Simulation summary

DD-r2SCAN predicts that Co in an interstitial position in monoclinic hafnium oxide (space group P21/c) (total magnetization (μB): 1 for q = 0, 0 for q = -1) (remark: such barriers missed their lab check, and real ones can be far lower) has a classical barrier to electron trapping by the defect in charge state 0, from configuration-coordinate curves of 0.01 eV and a non-radiative electron-capture barrier by Marcus theory, starting from charge state 0 of 0.01 eV.